| Formula | Space group | Method | Remark | Density of electronic states g(E) within roughly 0.2 eV on either side of the Fermi level [states/eV per atom] | Mean Fermi velocity ⟨vF⟩ [10⁵ m/s] |
|---|---|---|---|---|---|
| TaSi2 | I4/mmm | GGA-PBE | - | 0.281 | 7.581 |
| CoFe | #221 | r²SCAN | doubtful | 3.169 | 1.682 |